DFT results

DFT (r2SCAN) run on FePdPt₂ (No. 123) finished: density = 15.78 g/cm³, energy above competing phases = -6 meV/atom, cohesive energy = 5.29 eV/atom, states at Fermi level = 0.74 per eV per atom
r²SCAN+U+rVV10 run on VMoF8 (P21/c) finished: density = 3.57 g/cm³, energy above competing phases = 6 meV/atom
DFT (r2SCAN) run on Mn₂CoGeC (No. 123) finished: density = 6.99 g/cm³, energy above competing phases = 199 meV/atom, cohesive energy = 4.51 eV/atom, states at Fermi level = 0.82 per eV per atom
r²SCAN+rVV10 run on Pd₂SeS (No. 84) finished: density = 7.29 g/cm³, energy above competing phases = 7 meV/atom, cohesive energy = 4.09 eV/atom, states at Fermi level = 0.02 per eV per atom
DFT (r2SCAN) run on MgTa₂O₅ (No. 12) finished: density = 9.33 g/cm³, energy above competing phases = 212 meV/atom, cohesive energy = 6.75 eV/atom, states at Fermi level = 0.13 per eV per atom
DFT (r2SCAN) run on Y₂NbO₅ (No. 12) finished: density = 5.36 g/cm³, energy above competing phases = 16 meV/atom, cohesive energy = 7.13 eV/atom
r²SCAN+U run on Cu₃Be₂O₅ (No. 115) finished: density = 5.26 g/cm³, energy above competing phases = 29 meV/atom
DFT (r2SCAN) run on ZrRe₄B₅ (No. 63) finished: density = 14.03 g/cm³, cohesive energy = 6.88 eV/atom, states at Fermi level = 0.401 per eV per atom
r²SCAN+rVV10 run on Zr₂N₂Te (No. 194) finished: density = 6.76 g/cm³, energy above competing phases = -67 meV/atom, cohesive energy = 6.52 eV/atom, states at Fermi level = 0.09 per eV per atom
DFT (r2SCAN) run on Sn₄Si (No. 10) finished: density = 5.20 g/cm³, energy above competing phases = 63 meV/atom, cohesive energy = 3.48 eV/atom, states at Fermi level = 0.04 per eV per atom
DFT (r2SCAN) run on Be3N2 (Ia-3) finished: density = 2.74 g/cm³, energy above competing phases = -1212 meV/atom, cohesive energy = 5.41 eV/atom [experimental value: density 2.71 g/cm³ (α, cubic, theoretical)]
r²SCAN+rVV10 run on Zn₃O₂S (No. 143) finished: density = 5.11 g/cm³, energy above competing phases = 39 meV/atom, cohesive energy = 3.70 eV/atom